Simulation summary

(110)-oriented cubic Ru₂MnAs surface (No. 225), film thickness 6.3 Å
functional: HSE06
remark: doubtful: it includes the strain energy of another functional's geometry
γ_surf: 1.68 J/m^2

In2Ga2P3As (P3m1), (11-20) surface, 10.1 Å film
functional: HSE06
γ_surf: 0.51 J/m^2

(112̄0)-oriented rhombohedral GaZnAg₂Sc₄ surface (No. 166), film thickness 11.8 Å
functional: SOGGA
remark: doubtful: it includes the strain energy of another functional's geometry
γ_surf: 1.43 J/m^2

BaSnNb2O8 (C2/m), (100) surface, 13.5 Å film
functional: vdW-DF3-opt2
remark: doubtful: it includes the strain energy of another functional's geometry
γ_surf: 1.62 J/m^2